Q: What does r2SCAN give for Cu1 Mg1 Sr2 (P4mm)?
A: The volume is 31.7 Å³ per atom.